Relaxed structures from a DFT study of an O vacancy holding one H in amorphous InGaZnO4 of low density (4.75 g/cm³)

They can include metastable forms and reference structures, such as a clean host or a free molecule. Learned potentials proposed many of the starting structures, and made any amorphous part.

A periodic cell (Ga24HIn24O95Zn24, net moment 1 μB), relaxed in r2SCAN:
168
Lattice="13.9776 0 0 0 13.9776 0 0 0 13.9776" pbc="T T T"
In 5.806 4.062 0.027
O 2.136 1.312 0.237
O 12.765 3.058 0.249
In 0.528 4.416 0.234
O 13.196 0.35 0.281
O 13.436 10.225 0.28
O 10.522 12.61 0.284
Zn 3.962 0.516 0.351
O 2.342 5.657 0.485
O 10.657 5.367 0.6
O 10.249 9.601 0.707
Ga 10.636 7.752 0.797
Ga 8.842 5.602 0.922
O 8.763 7.426 0.886
O 7.537 11.496 1.111
In 11.67 10.991 1.176
In 5.254 7.486 1.326
Zn 10.874 3.674 1.429
In 8.366 9.492 1.479
Ga 12.831 1.657 1.55
O 0.304 7.525 1.613
O 3.341 8.329 1.566
O 6.301 9.196 1.561
Ga 2.044 7.006 1.674
In 0.833 11.848 1.666
O 4.194 11.359 1.938
Ga 5.988 11.006 2.034
O 4.631 0.616 2.066
O 5.701 3.592 2.063
O 12.903 12.419 2.224
Zn 1.81 1.229 2.254
O 0.217 4.655 2.307
O 2.83 2.89 2.495
O 11.319 7.296 2.464
O 1.973 13.334 2.478
O 8.637 4.892 2.639
Ga 3.208 9.899 2.603
O 11.518 2.436 2.675
Ga 4.591 2.31 2.841
O 1.421 10.187 2.79
O 0.064 1.69 2.875
In 13.136 6.421 3.047
Zn 3.764 13.088 3.046
O 5.53 6.417 3.102
Zn 6.771 4.698 3.213
O 11.924 10.153 3.16
Ga 1.844 4.21 3.292
O 2.352 6.116 3.288
O 8.946 9.591 3.488
O 6.258 11.059 3.878
Ga 12.515 11.749 3.898
Ga 4.003 6.018 4.124
In 10.894 8.637 4.078
In 13.006 2.992 4.161
In 9.956 5.16 4.237
O 3.877 9.571 4.252
O 12.075 4.998 4.374
Zn 0.422 9.52 4.378
O 5.038 2.058 4.575
O 13.226 7.866 4.628
Ga 7.645 10.154 4.638
O 11.065 12.615 4.586
O 0.889 3.723 4.785
O 3.535 4.393 4.818
O 3.975 12.978 4.94
O 9.89 7.029 5.014
O 6.648 5.048 5.136
Zn 6.301 7.02 5.12
O 13.802 11.24 5.093
In 4.669 11.12 5.402
Zn 5.153 3.639 5.614
O 9.312 3.772 5.639
O 4.44 6.908 5.646
O 7.176 8.628 5.63
Zn 4.828 0.521 5.731
Zn 3.378 8.408 5.704
Zn 10.087 11.399 5.664
O 8.212 11.456 5.832
O 10.444 9.524 6.04
Zn 2.038 4.463 6.085
O 1.471 8.705 6.112
Zn 11.723 13.441 6.123
O 6.71 0.353 6.231
O 12.18 2.855 6.161
O 13.519 0.032 6.317
Zn 12.374 4.81 6.403
Zn 0.454 12.381 6.504
Zn 10.164 2.423 6.595
In 13.789 7.489 6.648
In 8.93 8.031 6.563
Ga 7.261 12.682 6.807
In 7.702 4.379 6.868
O 0.265 5.466 6.922
O 3.784 9.847 7.044
O 5.785 11.635 7.13
O 10.746 0.757 7.299
O 5.86 3.468 7.444
O 8.398 6.186 7.534
O 10.815 11.971 7.493
Ga 2.031 9.68 7.638
O 4.451 1.257 7.685
In 12.876 1.504 7.678
O 1.443 11.426 7.8
O 2.648 4.462 7.894
O 13.027 8.861 7.879
In 6.757 1.411 8.038
O 11.551 5.591 7.955
In 11.21 9.831 8.055
O 8.487 2.776 8.209
Zn 3.975 3.15 8.247
O 8.104 13.45 8.271
O 0.499 2.653 8.422
O 9.908 8.171 8.447
Ga 9.908 13.367 8.361
Ga 0.9 4.469 8.466
Zn 4.716 10.95 8.461
Ga 9.945 6.314 8.562
H 11.748 2.727 9.057
O 13.39 0.181 9.234
O 1.538 8.796 9.176
Ga 4.122 0.71 9.439
O 2.621 13.646 9.385
Zn 13.824 9.724 9.54
Ga 2.146 11.886 9.531
In 11.932 4.374 9.743
In 1.171 1.171 9.765
O 12.104 10.572 9.767
Ga 8.59 3.65 9.895
O 9.819 5.059 9.924
O 13.929 5.151 9.854
O 3.626 10.923 9.895
O 5.901 0.791 9.951
O 3.167 2.242 10.025
O 10.476 13.406 10.069
In 12.443 12.58 10.166
O 0.605 11.535 10.448
Zn 2.01 8.133 10.887
O 8.834 2.444 11.283
Zn 9.573 0.51 11.373
Zn 0.892 5.431 11.493
O 2.605 6.483 11.579
O 1.17 0.985 11.779
O 11.733 4.153 11.81
In 6.363 0.756 11.995
O 0.692 8.991 12.034
O 11.323 0.967 12.212
In 2.859 2.326 12.232
O 12.643 12.367 12.222
O 4.357 0.699 12.515
O 1.431 3.832 12.459
In 0.283 11.03 12.459
O 8.114 13.713 12.461
O 4.185 3.909 12.731
Ga 11.539 2.664 12.832
Zn 11.781 5.716 12.932
Ga 3.441 5.601 12.969
O 13.755 6.022 13.04
Ga 8.464 3.002 13.059
O 6.79 2.302 13.301
O 11.632 7.623 13.267
Ga 11.78 13.538 13.305
Ga 0.916 0.192 13.384
In 13.635 8.118 13.647
O 7.84 4.68 13.683
O 1.341 12.391 13.651
O 5.091 6.145 13.798
O 10.011 2.668 13.935
Zn 8.596 12.648 13.971

A periodic cell (Ga24HIn24O95Zn24, net moment 1 μB), relaxed in HSE06:
168
Lattice="13.9776 0 0 0 13.9776 0 0 0 13.9776" pbc="T T T"
In 5.804 4.067 0.019
O 2.136 1.295 0.242
O 12.756 3.07 0.241
In 0.511 4.446 0.22
O 13.383 10.205 0.24
O 13.191 0.366 0.291
O 10.531 12.595 0.273
Zn 3.95 0.498 0.351
O 2.329 5.68 0.458
O 10.655 5.366 0.604
O 10.231 9.604 0.708
Ga 10.632 7.762 0.786
Ga 8.849 5.604 0.925
O 8.767 7.423 0.885
O 7.528 11.483 1.101
In 11.667 10.976 1.167
In 5.244 7.479 1.313
Zn 10.84 3.657 1.428
Ga 12.836 1.688 1.546
O 6.292 9.185 1.517
In 8.351 9.484 1.458
O 0.304 7.519 1.598
O 3.347 8.322 1.591
Ga 2.041 7.006 1.667
In 0.844 11.888 1.694
O 4.199 11.358 1.926
O 5.71 3.59 2.048
Ga 5.984 10.986 2.02
O 4.637 0.625 2.062
O 12.903 12.389 2.218
Zn 1.812 1.242 2.264
O 0.218 4.687 2.284
O 2.839 2.899 2.512
O 11.332 7.325 2.453
O 1.984 13.349 2.513
O 8.665 4.889 2.645
Ga 3.202 9.912 2.592
O 11.524 2.441 2.678
O 1.415 10.194 2.749
Ga 4.602 2.315 2.836
O 0.065 1.728 2.869
In 13.127 6.433 3.042
O 5.537 6.405 3.076
Zn 3.785 13.098 3.052
Zn 6.788 4.691 3.205
O 11.88 10.158 3.162
Ga 1.828 4.217 3.273
O 2.376 6.097 3.261
O 8.912 9.574 3.465
O 6.235 11.011 3.865
Ga 12.505 11.738 3.892
In 10.836 8.648 4.046
Ga 4.019 6.003 4.103
In 12.996 3 4.166
In 9.948 5.15 4.267
O 3.813 9.636 4.268
O 12.059 4.997 4.367
Zn 0.44 9.517 4.36
O 5.057 2.07 4.566
O 13.289 7.844 4.62
Ga 7.637 10.148 4.636
O 11.081 12.612 4.602
O 0.874 3.755 4.767
O 3.546 4.403 4.834
O 4.001 12.985 4.948
O 9.879 7.032 4.993
O 6.669 5.045 5.135
Zn 6.311 7.013 5.133
O 13.816 11.237 5.063
In 4.675 11.133 5.412
Zn 5.165 3.647 5.614
O 4.446 6.924 5.604
O 7.201 8.621 5.635
Zn 4.84 0.542 5.734
O 9.313 3.771 5.662
Zn 3.394 8.423 5.698
Zn 10.075 11.402 5.668
O 8.198 11.49 5.781
O 10.433 9.517 6.028
Zn 2.037 4.467 6.076
O 1.492 8.704 6.141
Zn 11.731 13.422 6.149
O 12.192 2.84 6.163
O 6.711 0.363 6.264
O 13.528 0.002 6.355
Zn 12.373 4.801 6.415
Zn 0.487 12.354 6.485
Zn 10.165 2.417 6.626
In 13.819 7.497 6.637
In 8.945 8.02 6.559
Ga 7.266 12.686 6.811
In 7.701 4.377 6.883
O 0.25 5.474 6.933
O 3.813 9.835 7.059
O 5.804 11.623 7.127
O 10.759 0.745 7.32
O 5.86 3.481 7.448
O 8.403 6.184 7.525
O 10.796 11.952 7.492
O 4.454 1.274 7.704
In 12.889 1.487 7.684
Ga 2.07 9.671 7.659
O 1.465 11.411 7.813
O 2.625 4.448 7.893
O 13.015 8.839 7.865
O 11.524 5.572 7.961
In 11.211 9.817 8.045
In 6.749 1.421 8.055
O 8.466 2.775 8.215
Zn 3.98 3.171 8.281
O 8.112 13.436 8.272
O 0.499 2.631 8.432
O 9.906 8.171 8.439
Ga 9.911 13.352 8.372
Ga 0.882 4.452 8.463
Zn 4.761 10.907 8.474
Ga 9.934 6.312 8.575
H 11.741 2.732 9.045
O 1.551 8.801 9.189
O 13.386 0.181 9.26
Ga 4.118 0.718 9.447
O 2.623 13.646 9.404
Zn 13.837 9.746 9.498
Ga 2.165 11.88 9.546
In 11.905 4.369 9.745
O 12.118 10.592 9.729
In 1.168 1.157 9.778
Ga 8.532 3.679 9.908
O 9.804 5.066 9.932
O 13.911 5.116 9.853
O 3.655 10.936 9.901
O 5.899 0.794 9.957
O 3.164 2.239 10.043
O 10.476 13.393 10.078
In 12.44 12.581 10.18
O 0.628 11.516 10.465
Zn 2.031 8.149 10.912
O 8.84 2.46 11.28
Zn 9.567 0.517 11.375
Zn 0.892 5.413 11.482
O 2.61 6.465 11.556
O 1.178 0.99 11.787
O 11.717 4.148 11.804
In 6.356 0.759 11.996
O 0.754 8.998 12.1
O 11.309 0.965 12.237
In 2.858 2.327 12.242
O 12.672 12.389 12.221
O 4.364 0.704 12.519
O 1.434 3.829 12.479
In 0.291 11.025 12.473
O 8.094 13.713 12.457
O 4.178 3.904 12.745
Ga 11.523 2.669 12.834
Zn 11.766 5.715 12.928
Ga 8.454 3.016 13.042
Ga 3.438 5.598 12.956
O 13.742 6.027 13.021
O 6.782 2.32 13.272
O 11.63 7.625 13.264
Ga 11.788 13.537 13.312
Ga 0.906 0.196 13.386
In 13.628 8.117 13.642
O 7.834 4.682 13.701
O 1.317 12.394 13.676
O 5.084 6.145 13.791
O 9.991 2.673 13.928
Zn 8.599 12.642 13.964

A periodic cell (Ga24HIn24O95Zn24, charge -1), relaxed in r2SCAN:
168
Lattice="13.9776 0 0 0 13.9776 0 0 0 13.9776" pbc="T T T"
Zn 8.586 12.697 0.011
In 5.799 4.089 0.104
O 13.219 0.361 0.241
O 2.191 1.3 0.229
O 12.777 3.075 0.216
In 0.539 4.438 0.217
Zn 4.06 0.577 0.343
O 13.414 10.227 0.283
O 10.517 12.647 0.305
O 2.352 5.679 0.478
O 10.664 5.388 0.551
Ga 10.635 7.788 0.73
O 10.244 9.64 0.652
Ga 8.858 5.635 0.929
O 8.766 7.459 0.868
O 7.535 11.544 1.138
In 11.663 11.02 1.183
In 5.268 7.528 1.346
Zn 10.873 3.7 1.399
Ga 12.842 1.662 1.503
O 6.314 9.237 1.536
In 8.38 9.532 1.477
O 0.312 7.539 1.592
O 3.345 8.361 1.55
Ga 2.054 7.032 1.661
In 0.836 11.857 1.692
O 4.19 11.367 1.966
O 4.635 0.637 2.092
O 5.708 3.63 2.138
Ga 5.989 11.028 2.057
Zn 1.843 1.241 2.228
O 12.907 12.456 2.223
O 0.24 4.68 2.286
O 11.347 7.378 2.388
O 2.853 2.913 2.469
O 1.966 13.348 2.507
O 11.522 2.431 2.61
O 8.675 4.898 2.636
Ga 3.188 9.909 2.62
O 0.088 1.71 2.812
O 1.4 10.19 2.824
Ga 4.596 2.331 2.88
In 13.122 6.456 3.02
O 5.575 6.458 3.111
Zn 3.76 13.098 3.058
Zn 6.819 4.742 3.249
O 11.874 10.231 3.169
Ga 1.878 4.242 3.271
O 2.385 6.148 3.268
O 8.945 9.653 3.477
O 6.242 11.043 3.903
Ga 12.524 11.801 3.908
In 13.041 3.037 4.064
Ga 4.037 6.053 4.112
In 10.897 8.66 4.051
O 12.078 5.003 4.272
In 9.976 5.185 4.27
O 3.856 9.532 4.258
Zn 0.398 9.515 4.463
O 5.007 2.06 4.617
O 13.124 7.893 4.622
O 11.109 12.684 4.645
O 0.918 3.739 4.748
Ga 7.653 10.167 4.658
O 3.562 4.422 4.779
O 9.735 7.098 4.859
O 3.963 12.953 4.953
O 13.825 11.293 5.091
O 6.664 5.077 5.17
Zn 6.319 7.053 5.164
In 4.634 11.082 5.415
Zn 5.155 3.669 5.623
O 9.308 3.758 5.618
O 4.447 6.942 5.642
Zn 4.8 0.504 5.745
Zn 3.281 8.373 5.708
O 7.195 8.657 5.677
Zn 10.116 11.432 5.673
O 8.235 11.476 5.834
O 12.197 2.824 6.041
Zn 2.057 4.544 6.049
O 10.464 9.543 6.03
O 1.371 8.616 6.104
O 6.681 0.31 6.23
Zn 11.785 13.484 6.197
O 13.556 0.092 6.444
Zn 12.484 4.699 6.409
Zn 10.21 2.377 6.451
Zn 0.458 12.418 6.533
In 8.979 8.039 6.561
In 13.506 7.413 6.698
Ga 7.239 12.65 6.825
In 7.726 4.381 6.904
O 0.353 5.442 6.901
O 3.677 9.836 7.035
O 5.782 11.559 7.135
O 10.741 0.791 7.318
O 11.71 6.181 7.313
O 5.87 3.463 7.431
O 8.531 6.164 7.491
O 10.828 11.995 7.512
Ga 1.888 9.639 7.594
O 4.457 1.234 7.698
In 12.917 1.654 7.746
O 2.77 4.518 7.844
O 13.119 9.061 7.802
O 1.43 11.424 7.816
In 6.743 1.405 8.017
In 11.23 9.861 8.066
O 8.409 2.765 8.183
Zn 3.963 3.112 8.219
O 0.776 2.599 8.315
O 8.095 13.45 8.266
Ga 1.028 4.46 8.443
Ga 10.189 6.289 8.374
Zn 4.674 10.867 8.447
Ga 9.902 13.392 8.367
O 9.968 8.17 8.451
O 1.524 8.841 9.216
O 13.346 0.278 9.323
O 2.665 13.61 9.405
Ga 4.154 0.693 9.466
O 10.158 4.838 9.513
Ga 2.173 11.845 9.54
Zn 13.82 9.777 9.569
Ga 9.371 3.121 9.734
In 12.248 3.963 9.666
In 1.221 1.138 9.756
H 10.546 2.081 9.807
O 0.112 5.196 9.821
O 12.091 10.596 9.81
O 5.936 0.799 9.945
O 3.66 10.909 9.938
O 3.224 2.232 10.045
O 10.431 13.364 10.092
In 12.43 12.613 10.17
O 0.618 11.572 10.468
Zn 2.031 8.162 10.897
O 8.486 2.488 11.277
Zn 9.557 0.523 11.381
Zn 0.964 5.465 11.483
O 2.665 6.534 11.603
O 11.726 4.118 11.733
O 1.218 0.987 11.778
In 6.438 0.911 11.97
O 0.708 9.009 12.056
O 11.289 0.975 12.228
In 2.894 2.346 12.23
O 12.627 12.368 12.226
O 4.426 0.764 12.509
O 1.462 3.847 12.457
In 0.273 11.042 12.471
O 8.117 13.754 12.476
Ga 11.543 2.679 12.819
O 4.217 3.937 12.754
Zn 11.79 5.708 12.845
Ga 3.477 5.632 12.984
O 13.76 6.027 13.008
Ga 8.415 3.068 13.063
O 11.627 7.622 13.2
Ga 11.78 13.546 13.305
Ga 0.962 0.19 13.379
O 6.788 2.307 13.466
In 13.623 8.121 13.632
O 7.815 4.742 13.699
O 1.344 12.384 13.67
O 5.108 6.171 13.837
O 9.992 2.728 13.878

A periodic cell (Ga24HIn24O95Zn24, charge -1), relaxed in HSE06:
168
Lattice="13.9776 0 0 0 13.9776 0 0 0 13.9776" pbc="T T T"
Zn 8.591 12.685 0.015
In 5.797 4.093 0.097
O 13.217 0.373 0.249
O 2.188 1.282 0.237
O 12.769 3.082 0.206
In 0.525 4.462 0.204
O 13.361 10.203 0.241
O 10.529 12.63 0.3
Zn 4.039 0.551 0.351
O 2.34 5.705 0.447
O 10.66 5.383 0.549
Ga 10.629 7.8 0.716
O 10.225 9.644 0.652
Ga 8.864 5.639 0.928
O 8.77 7.457 0.862
O 7.529 11.53 1.139
In 11.663 11.001 1.177
In 5.257 7.524 1.332
Zn 10.841 3.683 1.398
Ga 12.847 1.687 1.496
O 6.308 9.225 1.494
In 8.368 9.521 1.468
Ga 2.048 7.033 1.649
O 0.308 7.532 1.576
O 3.348 8.357 1.571
In 0.851 11.899 1.725
Ga 5.986 11.005 2.048
O 4.194 11.366 1.958
O 4.647 0.643 2.092
O 5.718 3.627 2.122
Zn 1.845 1.257 2.24
O 12.91 12.428 2.217
O 0.245 4.706 2.262
O 11.354 7.404 2.373
O 2.864 2.922 2.486
O 1.983 13.366 2.542
O 11.528 2.431 2.611
O 8.697 4.902 2.639
Ga 3.178 9.921 2.61
O 0.088 1.741 2.804
O 1.391 10.201 2.79
Ga 4.609 2.334 2.877
In 13.11 6.467 3.007
O 5.577 6.45 3.085
Zn 3.785 13.106 3.069
Zn 6.832 4.739 3.24
O 2.405 6.136 3.241
O 11.832 10.243 3.171
Ga 1.868 4.251 3.254
O 8.918 9.623 3.465
O 6.221 10.988 3.894
Ga 12.512 11.797 3.903
In 10.872 8.663 4.035
In 13.038 3.047 4.059
Ga 4.05 6.043 4.088
O 12.066 5.001 4.243
In 9.974 5.182 4.287
O 3.792 9.592 4.274
Zn 0.408 9.52 4.465
O 5.022 2.072 4.611
O 13.142 7.885 4.615
O 0.904 3.773 4.731
Ga 7.65 10.158 4.658
O 11.12 12.687 4.657
O 3.567 4.436 4.79
O 9.753 7.094 4.86
O 3.991 12.958 4.965
O 13.832 11.302 5.07
O 6.679 5.078 5.168
Zn 6.32 7.049 5.177
In 4.639 11.091 5.423
Zn 5.161 3.679 5.624
O 9.309 3.758 5.627
O 4.444 6.96 5.601
Zn 3.28 8.387 5.701
O 7.219 8.648 5.686
Zn 10.101 11.439 5.674
Zn 4.812 0.525 5.754
O 8.218 11.508 5.786
O 12.215 2.816 6.029
Zn 2.055 4.558 6.043
O 10.451 9.543 6.023
O 1.369 8.622 6.123
Zn 11.787 13.478 6.215
O 6.684 0.323 6.262
Zn 10.242 2.369 6.419
Zn 12.5 4.694 6.411
O 13.557 0.076 6.487
Zn 0.483 12.407 6.522
In 8.994 8.027 6.556
In 13.5 7.414 6.688
Ga 7.24 12.654 6.827
In 7.726 4.378 6.909
O 0.35 5.449 6.911
O 3.697 9.823 7.046
O 5.796 11.547 7.13
O 10.738 0.788 7.321
O 11.706 6.181 7.294
O 5.867 3.481 7.436
O 8.543 6.156 7.482
O 10.804 11.986 7.51
Ga 1.916 9.632 7.609
O 4.467 1.247 7.723
In 12.922 1.649 7.766
O 2.753 4.505 7.846
O 13.091 9.036 7.806
O 1.447 11.413 7.827
In 6.734 1.413 8.039
In 11.22 9.859 8.062
O 8.371 2.78 8.207
O 0.779 2.578 8.336
Zn 3.977 3.135 8.261
O 8.096 13.436 8.27
Ga 1.019 4.442 8.443
Ga 10.197 6.287 8.368
O 9.967 8.169 8.441
Ga 9.899 13.388 8.37
Zn 4.71 10.823 8.455
O 1.531 8.844 9.223
O 13.349 0.274 9.347
O 2.669 13.61 9.425
Ga 4.153 0.697 9.48
O 10.167 4.844 9.51
Zn 13.828 9.802 9.536
Ga 2.191 11.838 9.554
Ga 9.36 3.137 9.736
In 12.24 3.937 9.667
In 1.221 1.124 9.772
H 10.538 2.091 9.792
O 0.102 5.156 9.826
O 12.097 10.624 9.778
O 3.687 10.919 9.943
O 5.934 0.799 9.961
O 3.228 2.229 10.066
O 10.432 13.367 10.09
In 12.422 12.621 10.185
O 0.642 11.548 10.486
Zn 2.05 8.181 10.917
O 8.5 2.504 11.28
Zn 9.547 0.514 11.389
Zn 0.973 5.448 11.477
O 2.676 6.519 11.578
O 11.713 4.101 11.723
O 1.231 0.986 11.788
In 6.423 0.893 11.985
O 0.76 9.013 12.111
In 2.895 2.344 12.242
O 12.657 12.39 12.225
O 11.271 0.968 12.255
O 4.425 0.76 12.52
O 1.467 3.84 12.477
In 0.278 11.034 12.485
O 8.097 13.746 12.481
Ga 11.526 2.677 12.822
O 4.212 3.934 12.765
Zn 11.776 5.702 12.836
Ga 3.479 5.632 12.97
O 13.748 6.027 12.989
Ga 8.403 3.079 13.054
O 11.623 7.62 13.194
Ga 11.789 13.542 13.314
Ga 0.954 0.189 13.383
O 6.778 2.321 13.438
In 13.613 8.116 13.622
O 7.808 4.743 13.712
O 1.321 12.382 13.697
O 5.104 6.172 13.829
O 9.974 2.73 13.875
